Within r2SCAN+rVV10, a capacitor at V = 0 (film: wurtzite GaN (0001), both electrodes: IrO2 (101) with O termination) (8 cation planes thick, rutile IrO2 strained to fit the film, single domain, planes counted from the interface that the polarization points away from) (remark: not checked against measurements; the electrode is strained by up to 5.6%; an interface reacted) is found to have a N(EF) in cation plane 1 of 0.031 per eV per cation, a N(EF) in cation plane 2 of 0.0023 per eV per cation, a N(EF) in cation plane 3 of 0.00026 per eV per cation, a N(EF) in cation plane 4 of 7.2e-05 per eV per cation, a N(EF) in cation plane 5 of 0.00020 per eV per cation and a N(EF) in cation plane 6 of 0.0012 per eV per cation.

Within r2SCAN+rVV10, a capacitor at V = 0 (film: wurtzite Al0.67Sc0.33N (0001), both electrodes: NiSi2 (111) with Si termination) (8 cation planes thick, ordered alloy with zigzag chains of the rarer cation, fluorite-type NiSi2 strained to fit the film, abrupt single-domain model, polarized from bottom to top, with one N moved from the film's outermost layer into the electrode at the top interface, one per 83 Å², neutral cell, planes counted from the interface that the polarization points away from) (remark: not checked against measurements) is found to have a N(EF) in cation plane 1 of 0.0085 per eV per cation, a N(EF) in cation plane 2 of 0.00098 per eV per cation, a N(EF) in cation plane 3 of 0.00014 per eV per cation, a N(EF) in cation plane 4 of 4.8e-05 per eV per cation, a N(EF) in cation plane 5 of 0.00030 per eV per cation and a N(EF) in cation plane 6 of 0.0010 per eV per cation.

a wurtzite AlN(0001) thin-film capacitor with its top and bottom Pd(111) electrodes shorted together (8 cation monolayers numbered in the direction of the polarization, single-domain state, abrupt contacts to face-centred cubic Pd strained onto the film) was studied in r2SCAN+rVV10 (remark: not checked against measurements), where its N(EF) in cation plane 1 equals 0.0066 per eV per cation, its N(EF) in cation plane 2 equals 0.0019 per eV per cation, its N(EF) in cation plane 3 equals 0.00023 per eV per cation, its N(EF) in cation plane 4 equals 3e-05 per eV per cation, its N(EF) in cation plane 5 equals 7.8e-05 per eV per cation and its N(EF) in cation plane 6 equals 0.00062 per eV per cation.

Within r2SCAN+rVV10, the TiB2/o-Hf0.5Zr0.5O2/TiB2 stack in short circuit ((001)-oriented Pca2_1 film, B-terminated (0001) electrodes) (8 cation planes thick, ordered alloy, AlB2-type TiB2 strained to fit the film, abrupt single-domain model, polarization counted from cubic fluorite, planes counted from the interface that the polarization points away from) (remark: not checked against measurements) is found to have a N(EF) in cation plane 1 of 0.045 per eV per cation, a N(EF) in cation plane 2 of 0.0018 per eV per cation, a N(EF) in cation plane 3 of 0.00012 per eV per cation, a N(EF) in cation plane 4 of 9.3e-06 per eV per cation, a N(EF) in cation plane 5 of 2e-05 per eV per cation and a N(EF) in cation plane 6 of 0.00023 per eV per cation.

Within r2SCAN+rVV10, a wurtzite AlN(0001) thin-film capacitor with its top and bottom Ir(110) electrodes shorted together (8 cation monolayers numbered in the direction of the polarization, single-domain state, abrupt contacts to face-centred cubic Ir strained onto the film) (remark: not checked against measurements) is found to have a N(EF) in cation plane 1 of 0.016 per eV per cation, a N(EF) in cation plane 2 of 0.0012 per eV per cation, a N(EF) in cation plane 3 of 0.00015 per eV per cation, a N(EF) in cation plane 4 of 2.5e-05 per eV per cation, a N(EF) in cation plane 5 of 8.3e-05 per eV per cation and a N(EF) in cation plane 6 of 0.00074 per eV per cation.

tetragonal (P4mm) BaTiO3(001) sandwiched between short-circuited Pd(001) electrodes (16 cation planes thick, ending in TiO2 below and BaO above, fcc Pd strained to fit the film, abrupt single-domain model, polarized toward the top interface, planes counted from the interface that the polarization points away from) was studied in r2SCAN+rVV10 (remark: not checked against measurements), where its N(EF) in cation plane 1 equals 0.097 per eV per cation, its N(EF) in cation plane 2 equals 0.010 per eV per cation, its N(EF) in cation plane 3 equals 0.0055 per eV per cation, its N(EF) in cation plane 4 equals 0.00022 per eV per cation, its N(EF) in cation plane 5 equals 0.00017 per eV per cation and its N(EF) in cation plane 6 equals 3.6e-06 per eV per cation.

Within r2SCAN+rVV10, a capacitor at V = 0 (film: wurtzite AlN (0001), both electrodes: NiAl (001) with Ni termination) (monodomain film of 8 cation layers, abrupt interfaces, NiAl in the CsCl structure strained to match it, layer 1 at the tail of the polarization vector) (remark: not checked against measurements; the electrode is strained by up to 6.0%) is found to have a N(EF) in cation plane 1 of 0.0055 per eV per cation, a N(EF) in cation plane 2 of 0.0014 per eV per cation, a N(EF) in cation plane 3 of 0.00012 per eV per cation, a N(EF) in cation plane 4 of 2.2e-05 per eV per cation, a N(EF) in cation plane 5 of 4.8e-05 per eV per cation and a N(EF) in cation plane 6 of 0.00037 per eV per cation.

a zero-bias MIM junction of FE Hf0.5Zr0.5O2(001) (Pca2_1) with Mo(110) on both sides (8 cation planes thick, ordered alloy, bcc Mo strained to fit the film, abrupt single-domain model, polarization counted from cubic fluorite, with Al in place of all the outermost cations and 1/2 O removed for each outermost cation at its top interface, polarized toward the top interface, planes counted from the interface that the polarization points away from) was studied in r2SCAN+rVV10 (remark: not checked against measurements), where its N(EF) in cation plane 1 equals 0.11 per eV per cation, its N(EF) in cation plane 2 equals 0.0067 per eV per cation, its N(EF) in cation plane 3 equals 0.00038 per eV per cation, its N(EF) in cation plane 4 equals 3.9e-05 per eV per cation, its N(EF) in cation plane 5 equals 0.00013 per eV per cation and its N(EF) in cation plane 6 equals 0.0015 per eV per cation.

a RuAl/Hf0.5Zr0.5O2/RuAl capacitor (polar Pca2_1 (001) film, (110) electrodes, short-circuited) (8 cation planes thick, ordered alloy, CsCl-type RuAl strained to fit the film, abrupt single-domain model, polarization counted from cubic fluorite, polarized from bottom to top, with one O vacancy in the outermost layer at the top interface, one per 79 Å², neutral cell, planes counted from the interface that the polarization points away from) was studied in r2SCAN+rVV10 (remark: not checked against measurements), where its N(EF) in cation plane 1 equals 0.064 per eV per cation, its N(EF) in cation plane 2 equals 0.0032 per eV per cation, its N(EF) in cation plane 3 equals 0.00024 per eV per cation, its N(EF) in cation plane 4 equals 1.9e-05 per eV per cation, its N(EF) in cation plane 5 equals 3.9e-05 per eV per cation and its N(EF) in cation plane 6 equals 0.00054 per eV per cation.

Within r2SCAN+rVV10, the WN/o-HfO2/WN stack in short circuit ((111)-oriented Pca2_1 film, N-terminated (0001) electrodes) (6 cation layers thick, NiAs-type WN strained to match the film, single domain with abrupt interfaces, polarization relative to cubic fluorite, layers numbered along the polarization direction) (remark: not checked against measurements; the electrode is strained by up to 5.0%; an electrode reconstructed) is found to have a N(EF) in cation plane 1 of 0.0037 per eV per cation, a N(EF) in cation plane 2 of 0.00022 per eV per cation, a N(EF) in cation plane 3 of 1.4e-05 per eV per cation, a N(EF) in cation plane 4 of 8e-05 per eV per cation, a N(EF) in cation plane 5 of 0.0015 per eV per cation and a N(EF) in cation plane 6 of 0.032 per eV per cation.

a capacitor at V = 0 (film: wurtzite AlN (0001), both electrodes: TiN (111) with Ti termination) (12-cation-layer film, NaCl-type TiN coherently strained to it, single domain, atomically abrupt interfaces, polarization pointing from layer 1 to the last layer) was studied in r2SCAN+rVV10 (remark: not checked against measurements), where its N(EF) in cation plane 1 equals 0.027 per eV per cation, its N(EF) in cation plane 2 equals 0.0016 per eV per cation, its N(EF) in cation plane 3 equals 0.00022 per eV per cation, its N(EF) in cation plane 4 equals 2e-05 per eV per cation, its N(EF) in cation plane 5 equals 1.5e-06 per eV per cation and its N(EF) in cation plane 6 equals 3e-07 per eV per cation.

Within r2SCAN+rVV10, a shorted capacitor of polar (Pca21) Hf0.5Zr0.5O2 (001) between Si-ended CoSi2(001) electrodes (8 cation planes thick, ordered alloy, fluorite-type CoSi2 strained to fit the film, abrupt single-domain model, polarization counted from cubic fluorite, with 1 O removed for each outermost cation at its top interface, polarized toward the top interface, planes counted from the interface that the polarization points away from) (remark: not checked against measurements; the electrode is strained by up to 5.1%) is found to have a N(EF) in cation plane 1 of 0.055 per eV per cation, a N(EF) in cation plane 2 of 0.0073 per eV per cation, a N(EF) in cation plane 3 of 0.00032 per eV per cation, a N(EF) in cation plane 4 of 9.1e-05 per eV per cation, a N(EF) in cation plane 5 of 0.00067 per eV per cation and a N(EF) in cation plane 6 of 0.0067 per eV per cation.

Within r2SCAN+rVV10, a capacitor at V = 0 (film: wurtzite AlN (0001), both electrodes: NbN (111) with N termination) (8-cation-layer film, NaCl-type NbN coherently strained to it, single domain, atomically abrupt interfaces, polarization pointing from layer 1 to the last layer) (remark: not checked against measurements; an electrode reconstructed) is found to have a N(EF) in cation plane 1 of 0.0014 per eV per cation, a N(EF) in cation plane 2 of 0.00024 per eV per cation, a N(EF) in cation plane 3 of 4.6e-05 per eV per cation, a N(EF) in cation plane 4 of 1.1e-05 per eV per cation, a N(EF) in cation plane 5 of 9e-06 per eV per cation and a N(EF) in cation plane 6 of 3e-05 per eV per cation.

a short-circuited metal-ferroelectric-metal capacitor of P4mm KNbO3(001) with SrO-terminated SrIrO3(001) as the metal (17 cation planes thick, ending in NbO2, cubic perovskite SrIrO3 strained to fit the film, abrupt single-domain model, planes counted from the interface that the polarization points away from) was studied in r2SCAN+rVV10 (remark: not checked against measurements), where its N(EF) in cation plane 1 equals 0.013 per eV per cation, its N(EF) in cation plane 2 equals 0.00034 per eV per cation, its N(EF) in cation plane 3 equals 0.00062 per eV per cation, its N(EF) in cation plane 4 equals 2.7e-05 per eV per cation, its N(EF) in cation plane 5 equals 0.0033 per eV per cation and its N(EF) in cation plane 6 equals 0.00016 per eV per cation.

a zero-bias MIM junction of FE HfO2(001) (Pca2_1) with Ag(111) on both sides (8 cation planes thick, fcc Ag strained to fit the film, abrupt single-domain model, polarization counted from cubic fluorite, planes counted from the interface that the polarization points away from) was studied in r2SCAN+rVV10 (remark: not checked against measurements), where its N(EF) in cation plane 1 equals 0.016 per eV per cation, its N(EF) in cation plane 2 equals 0.0014 per eV per cation, its N(EF) in cation plane 3 equals 8.9e-05 per eV per cation, its N(EF) in cation plane 4 equals 9.9e-06 per eV per cation, its N(EF) in cation plane 5 equals 3e-05 per eV per cation and its N(EF) in cation plane 6 equals 0.00034 per eV per cation.

a slab of Pca2_1 Hf0.5Zr0.5O2(111) in contact on both sides with the (111) surface of short-circuited rhodium electrodes (6 cation planes thick, ordered alloy, fcc Rh strained to fit the film, abrupt single-domain model, polarization counted from cubic fluorite, polarized from bottom to top, with one O vacancy just above cation plane 5 from the bottom (by its place in the cubic fluorite), on a site that is threefold in the bulk, one per 45 Å², neutral cell, planes counted from the interface that the polarization points away from) was studied in r2SCAN+rVV10 (remark: not checked against measurements; the defect is spread over several sites), where its N(EF) in cation plane 1 equals 0.050 per eV per cation, its N(EF) in cation plane 2 equals 0.0032 per eV per cation, its N(EF) in cation plane 3 equals 0.00017 per eV per cation, its N(EF) in cation plane 4 equals 0.00031 per eV per cation, its N(EF) in cation plane 5 equals 0.0045 per eV per cation and its N(EF) in cation plane 6 equals 0.089 per eV per cation.

FE KNbO3 (tetragonal, P4mm, (001) orientation) between the Rh-terminated faces of two RhAl(001) electrodes shorted together (17-cation-layer film, NbO2 termination, CsCl-structured RhAl strained to the film lattice, abrupt monodomain model, polarization pointing from the first layer to the last) was studied in r2SCAN+rVV10 (remark: not checked against measurements; the electrode is strained by up to 5.6%), where its N(EF) in cation plane 1 equals 0.27 per eV per cation, its N(EF) in cation plane 2 equals 0.0039 per eV per cation, its N(EF) in cation plane 3 equals 0.032 per eV per cation, its N(EF) in cation plane 4 equals 0.00056 per eV per cation, its N(EF) in cation plane 5 equals 0.019 per eV per cation and its N(EF) in cation plane 6 equals 0.00051 per eV per cation.

Within r2SCAN+rVV10, a short-circuited metal-insulator-metal stack of Ru(0001), monoclinic P21/c Hf0.5Zr0.5O2(001) and Ru(0001) (8 cation planes thick, ordered alloy, clamped to the polar phase's lattice, twofold axis a along the polar phase's long axis, hcp Ru strained to fit the film, abrupt single-domain model, planes counted from an interface, mean of both sides) (remark: not checked against measurements; the electrode is strained by up to 5.9%) is found to have a N(EF) in cation plane 1 of 0.115 per eV per cation, a N(EF) in cation plane 2 of 0.0038 per eV per cation, a N(EF) in cation plane 3 of 0.000275 per eV per cation and a N(EF) in cation plane 4 of 1.3e-05 per eV per cation.

tetragonal (P4mm) PbTiO3(001) sandwiched between short-circuited Ir(001) electrodes (17 cation planes thick, ending in PbO, fcc Ir strained to fit the film, abrupt single-domain model, planes counted from the interface that the polarization points away from) was studied in r2SCAN+rVV10 (remark: not checked against measurements), where its N(EF) in cation plane 1 equals 0.11 per eV per cation, its N(EF) in cation plane 2 equals 0.021 per eV per cation, its N(EF) in cation plane 3 equals 0.0029 per eV per cation, its N(EF) in cation plane 4 equals 0.00055 per eV per cation, its N(EF) in cation plane 5 equals 9.9e-05 per eV per cation and its N(EF) in cation plane 6 equals 1.8e-05 per eV per cation.

Within r2SCAN+rVV10, the TiN/o-Hf0.5Zr0.5O2/TiN stack in short circuit ((001)-oriented Pca2_1 film, Ti-terminated (111) electrodes) (8 cation planes thick, ordered alloy, rock-salt TiN strained to fit the film, abrupt single-domain model, polarization counted from cubic fluorite, with 1 O added for each outermost cation at its top interface, polarized toward the top interface, planes counted from the interface that the polarization points away from) (remark: not checked against measurements) is found to have a N(EF) in cation plane 1 of 0.21 per eV per cation, a N(EF) in cation plane 2 of 0.013 per eV per cation, a N(EF) in cation plane 3 of 0.0020 per eV per cation, a N(EF) in cation plane 4 of 0.00030 per eV per cation, a N(EF) in cation plane 5 of 0.00056 per eV per cation and a N(EF) in cation plane 6 of 0.0055 per eV per cation.

Within r2SCAN+rVV10, a capacitor at V = 0 (film: wurtzite AlN (0001), both electrodes: VN (111) with N termination) (8-cation-layer film, NaCl-type VN coherently strained to it, single domain, atomically abrupt interfaces, polarization pointing from layer 1 to the last layer) (remark: not checked against measurements; the electrode is strained by up to 5.6%; an electrode reconstructed) is found to have a N(EF) in cation plane 1 of 0.0031 per eV per cation, a N(EF) in cation plane 2 of 0.00087 per eV per cation, a N(EF) in cation plane 3 of 0.00011 per eV per cation, a N(EF) in cation plane 4 of 2.6e-05 per eV per cation, a N(EF) in cation plane 5 of 6.4e-05 per eV per cation and a N(EF) in cation plane 6 of 0.00057 per eV per cation.

Within r2SCAN+rVV10, a wurtzite Al0.67Sc0.33N(0001) thin-film capacitor with its top and bottom Pt(111) electrodes shorted together (8 cation planes thick, ordered alloy with zigzag chains of the rarer cation, fcc Pt strained to fit the film, abrupt single-domain model, with 1/3 N removed for each outermost cation at its top interface, polarized away from the top interface, planes counted from the interface that the polarization points away from) (remark: not checked against measurements) is found to have a N(EF) in cation plane 1 of 0.028 per eV per cation, a N(EF) in cation plane 2 of 0.0045 per eV per cation, a N(EF) in cation plane 3 of 0.00053 per eV per cation, a N(EF) in cation plane 4 of 0.00011 per eV per cation, a N(EF) in cation plane 5 of 0.00034 per eV per cation and a N(EF) in cation plane 6 of 0.00077 per eV per cation.

the CoAl(110)/wz-GaN(0001)/CoAl(110) stack in short circuit (monodomain film of 8 cation layers, abrupt interfaces, CoAl in the CsCl structure strained to match it, layer 1 at the tail of the polarization vector) was studied in r2SCAN+rVV10 (remark: not checked against measurements), where its N(EF) in cation plane 1 equals 0.029 per eV per cation, its N(EF) in cation plane 2 equals 0.0027 per eV per cation, its N(EF) in cation plane 3 equals 0.00040 per eV per cation, its N(EF) in cation plane 4 equals 9e-05 per eV per cation, its N(EF) in cation plane 5 equals 0.00022 per eV per cation and its N(EF) in cation plane 6 equals 0.0016 per eV per cation.

a short-circuited metal-ferroelectric-metal capacitor of P4mm PbTiO3(001) with SrO-terminated SrRuO3(001) as the metal (25 cation planes thick, ending in TiO2, cubic perovskite SrRuO3 strained to fit the film, abrupt single-domain model, planes counted from the interface that the polarization points away from) was studied in r2SCAN+rVV10 (remark: not checked against measurements), where its N(EF) in cation plane 1 equals 0.011 per eV per cation, its N(EF) in cation plane 2 equals 0.0027 per eV per cation, its N(EF) in cation plane 3 equals 0.00031 per eV per cation, its N(EF) in cation plane 4 equals 0.00011 per eV per cation, its N(EF) in cation plane 5 equals 1.4e-05 per eV per cation and its N(EF) in cation plane 6 equals 4e-06 per eV per cation.

the RuAl(110)/wz-GaN(0001)/RuAl(110) stack in short circuit (monodomain film of 8 cation layers, abrupt interfaces, RuAl in the CsCl structure strained to match it, layer 1 at the tail of the polarization vector) was studied in r2SCAN+rVV10 (remark: not checked against measurements; the electrode is strained by up to 7.6%), where its N(EF) in cation plane 1 equals 0.033 per eV per cation, its N(EF) in cation plane 2 equals 0.0023 per eV per cation, its N(EF) in cation plane 3 equals 0.00031 per eV per cation, its N(EF) in cation plane 4 equals 0.00011 per eV per cation, its N(EF) in cation plane 5 equals 0.00037 per eV per cation and its N(EF) in cation plane 6 equals 0.0022 per eV per cation.

the RhAl(110)/wz-AlN(0001)/RhAl(110) stack in short circuit (monodomain film of 8 cation layers, abrupt interfaces, RhAl in the CsCl structure strained to match it, layer 1 at the tail of the polarization vector) was studied in r2SCAN+rVV10 (remark: not checked against measurements; the electrode is strained by up to 6.4%), where its N(EF) in cation plane 1 equals 0.0045 per eV per cation, its N(EF) in cation plane 2 equals 0.00090 per eV per cation, its N(EF) in cation plane 3 equals 8.3e-05 per eV per cation, its N(EF) in cation plane 4 equals 1.3e-05 per eV per cation, its N(EF) in cation plane 5 equals 4.2e-05 per eV per cation and its N(EF) in cation plane 6 equals 0.00030 per eV per cation.

Within r2SCAN+rVV10, a shorted capacitor of wurtzite AlN (0001) between W(111) electrodes (8 cation planes thick, bcc W strained to fit the film, abrupt single-domain model, planes counted from the interface that the polarization points away from) (remark: not checked against measurements) is found to have a N(EF) in cation plane 1 of 0.0058 per eV per cation, a N(EF) in cation plane 2 of 0.00060 per eV per cation, a N(EF) in cation plane 3 of 7.1e-05 per eV per cation, a N(EF) in cation plane 4 of 1.6e-05 per eV per cation, a N(EF) in cation plane 5 of 8.4e-05 per eV per cation and a N(EF) in cation plane 6 of 0.00065 per eV per cation.

Within r2SCAN+rVV10, a zero-bias MIM junction of FE Hf0.5Zr0.5O2(001) (Pca2_1) with W(110) on both sides (10 cation planes thick, ordered alloy, bcc W strained to fit the film, abrupt single-domain model, polarization counted from cubic fluorite, planes counted from the interface that the polarization points away from) (remark: not checked against measurements) is found to have a N(EF) in cation plane 1 of 0.10 per eV per cation, a N(EF) in cation plane 2 of 0.0055 per eV per cation, a N(EF) in cation plane 3 of 0.00028 per eV per cation, a N(EF) in cation plane 4 of 2e-05 per eV per cation, a N(EF) in cation plane 5 of 1.7e-06 per eV per cation and a N(EF) in cation plane 6 of 3.6e-06 per eV per cation.

a capacitor at V = 0 (film: wurtzite Al0.75Sc0.25N (0001), both electrodes: CoSi2 (111) with Si termination) (8 cation planes thick, ordered alloy with zigzag chains of the rarer cation, fluorite-type CoSi2 strained to fit the film, abrupt single-domain model, planes counted from the interface that the polarization points away from) was studied in r2SCAN+rVV10 (remark: not checked against measurements; an electrode reconstructed), where its N(EF) in cation plane 1 equals 0.0035 per eV per cation, its N(EF) in cation plane 2 equals 0.00030 per eV per cation, its N(EF) in cation plane 3 equals 3.5e-05 per eV per cation, its N(EF) in cation plane 4 equals 9.8e-06 per eV per cation, its N(EF) in cation plane 5 equals 6.6e-05 per eV per cation and its N(EF) in cation plane 6 equals 0.00045 per eV per cation.

a zero-bias MIM junction of FE ZrO2(001) (Pca2_1) with Rh(111) on both sides (8 cation planes thick, fcc Rh strained to fit the film, abrupt single-domain model, polarization counted from cubic fluorite, planes counted from the interface that the polarization points away from) was studied in r2SCAN+rVV10 (remark: not checked against measurements), where its N(EF) in cation plane 1 equals 0.044 per eV per cation, its N(EF) in cation plane 2 equals 0.0022 per eV per cation, its N(EF) in cation plane 3 equals 0.00015 per eV per cation, its N(EF) in cation plane 4 equals 1.2e-05 per eV per cation, its N(EF) in cation plane 5 equals 3.2e-05 per eV per cation and its N(EF) in cation plane 6 equals 0.00043 per eV per cation.

a capacitor at V = 0 (film: wurtzite AlN (0001), both electrodes: HfN (111) with N termination) (8-cation-layer film, NaCl-type HfN coherently strained to it, single domain, atomically abrupt interfaces, polarization pointing from layer 1 to the last layer) was studied in r2SCAN+rVV10 (remark: not checked against measurements), where its N(EF) in cation plane 1 equals 0.0028 per eV per cation, its N(EF) in cation plane 2 equals 0.00056 per eV per cation, its N(EF) in cation plane 3 equals 6.4e-05 per eV per cation, its N(EF) in cation plane 4 equals 8.1e-06 per eV per cation, its N(EF) in cation plane 5 equals 5.4e-06 per eV per cation and its N(EF) in cation plane 6 equals 3.1e-05 per eV per cation.

Within r2SCAN+rVV10, a shorted capacitor of polar (Pca21) ZrO2 (111) between W(111) electrodes (6 cation planes thick, bcc W strained to fit the film, abrupt single-domain model, polarization counted from cubic fluorite, planes counted from the interface that the polarization points away from) (remark: not checked against measurements; the electrode is strained by up to 7.2%) is found to have a N(EF) in cation plane 1 of 0.086 per eV per cation, a N(EF) in cation plane 2 of 0.0049 per eV per cation, a N(EF) in cation plane 3 of 0.00033 per eV per cation, a N(EF) in cation plane 4 of 0.00038 per eV per cation, a N(EF) in cation plane 5 of 0.0061 per eV per cation and a N(EF) in cation plane 6 of 0.11 per eV per cation.